DFT results

bare Rh(111) surface, ordered monolayer of the sulfonic acid C18H38O3S (R-SO3H → RSO3* + ½ H2, R = octadecyl), molecular coverage 4.6 nm⁻², 2 per periodic cell / optB88-vdW on rev-vdW-DF2 geometries (remark: not checked against measurements) / SAM formation energy per molecule vs the unfunctionalized surface and gas-phase precursor (negative if exothermic) -3.36 eV
clean Co(0001) surface, surface Co atom (bonded to 9 Co, and to O of the adsorbate; 0.1 Å above the adsorbate-free surface's top heavy atom; one of 2 alike) beside intact adsorbed tBuCOOH, surface concentration Γ = 1.19 nm⁻² / PBEsol ΔSCF on r2SCAN+rVV10 geometries (remark: its lab check passed, but had no case like this; about the mean of a spin-split line) / Co 2p3/2 binding energy shift relative to the substrate peak -0.24 eV
amorphous indium gallium zinc oxide with an atomic ratio of In:Ga:Zn = 5:1:3, O atom (bonded to 2 In and 3 Zn; to 1 In and 3 Zn without the defect; 3.26 Å from the defect) at interstitial H (charge -1; as H on metal; nearest metals Zn at 1.7 Å, In at 1.9 Å, Zn at 2.6 Å, In at 3.2 Å and In at 3.3 Å) / r2SCAN meta-GGA (remark: not checked against measurements; a learned potential made the glass; usually not the lowest form at this charge; includes a lasting rearrangement of the glass; without the cell's charged background, about 0.2 eV higher per unit of positive charge; with the core hole its sign may differ) / initial-state ΔBE(O 1s) vs. the O mean in the defect-free film -0.19 eV / O 1s binding energy shift in the initial-state approximation, relative to the same atom without the defect -0.14 eV
m-hafnium oxide, point defect Hg_Hf, charge -1, spin 1/2, about C1 symmetry, nucleus: Hf with 7 O at 2.01 to 2.32 Å, 4.65 Å from the atom with the most spin / HSE06 hybrid DFT (remark: the isotropic part lacks core polarization) / hafnium-177 hyperfine interaction tensor eigenvalue closest to zero 10.7 MHz / ¹⁷⁷Hf HFC principal value Aii (second largest in magnitude) 11.0 MHz / ¹⁷⁷Hf A-tensor eigenvalue of largest magnitude 18.4 MHz
α-alumina, nearest-neighbor Zn_Al–Zn_Al pair, charge 0, spin 1, about Ci symmetry, nucleus: O with 2 Al at 1.85 to 1.94 Å and 2 Zn at 1.98 to 2.16 Å, with the most spin, mean of 2 alike / PBEsol on HSE06 geometries (remark: HSE06, which gave the structure, may spread the hole too far) / ¹⁷O isotropic hyperfine coupling constant -7.58 MHz / anisotropic part b of the ¹⁷O hyperfine interaction (A∥ = a_iso + 2b) -28.1 MHz / oxygen-17 quadrupole coupling constant (QCC) -5.91 MHz / spin density integrated over the atom's Voronoi cell 0.358 electrons
clean (100) surface of silicon with p(2×2) ordering of buckled dimers, C atom (in C5H5Mg; bonded to H, 2 C and Mg; one of 5 alike) of the adsorbed product of the step MgCp2 → Mg(C5H5)* + C5H5*, surface concentration Γ = 0.85 nm⁻² / r2SCAN ΔSCF on r2SCAN+rVV10 geometries (remark: not checked against measurements; the product may have lower forms) / C 1s core-level shift with respect to C bound to H, 2 C and Mg in gas-phase magnesocene -0.85 eV / initial-state term of the C 1s core-level shift versus C with H, 2 C and Mg neighbours in MgCp2 vapour 0.55 eV / final-state component of the C 1s core-level shift (CLS) vs. C bonded to H, 2 C and Mg in gas-phase magnesocene -1.40 eV
bixbyite indium oxide (Ia-3, No. 206), point defect Hg_In, In site, CN = 6 (O), d_avg = 2.19 Å, M = 1 μB (q = 0), 0 μB (q = -1) / DD-r2SCAN (remark: the host also self-traps holes; such values missed their lab check) / vertical emission energy for recombination of a valence band hole with the defect in charge state -1 1.15 eV / Franck-Condon photoionization energy for hole release from charge 0 2.90 eV
interstitial N2 in amorphous Ga-Zn-O (Ga:Zn = 2:1), Fermi energy at the conduction band edge, relative to gaseous N2 / DD-PBE0 (remark: a learned potential made the glass; not checked against measurements; without dispersion) / formation energy SD over void-adjacent sites (net charge 0) 0.37 eV
CH3CHCH* dissociation to CH3CCH* and H* on NiSi(010) with mixed Ni/Si termination (indexed with b < a < c) / RPBE//rev-vdW-DF2 / transition-state energy relative to the adsorbed reactant 0.72 eV
a-InZnO (In:Zn = 2:1), Zn atom (bonded to 4 O; 3.14 Å from the defect) at interstitial H (charge -1; as H on metal; nearest metals Zn at 2.0 Å, In at 2.0 Å, Zn at 2.0 Å, Zn at 2.3 Å and Zn at 3.1 Å) / LAK on r2SCAN geometries (remark: such values missed their lab check; a learned potential made the glass; it may ionize in a larger cell; usually not the lowest form at this charge; the sign means little, as η is near 1) / ⁶⁷Zn quadrupole coupling constant (C_Q) 10.7 MHz
a-InGaO (In:Ga = 2:1), In atom (bonded to 6 O; 2.98 Å from the defect) at interstitial H (charge +1; as a hydroxyl; nearest metals In at 2.4 Å, In at 2.4 Å, In at 2.7 Å, Ga at 2.7 Å and Ga at 2.9 Å) / r2SCAN meta-GGA (remark: not checked against measurements; a learned potential made the glass; without the cell's charged background, about 0.2 eV higher per unit of positive charge; with the core hole its sign may differ) / initial-state ΔBE(In 1s) vs. the In mean in the defect-free film -0.35 eV / In 1s binding energy shift in the initial-state approximation, relative to the same atom without the defect 0.07 eV
orthorhombic antimony selenide, point defect Mg_i, atoms exchanged with reservoirs of the pure elements / r2SCAN+rVV10 with HSE06 band edges (remark: a lower state may be missing; not checked against measurements) / midgap formation energy -1.51 eV / favored charge state for the Fermi level at the gap center 2 e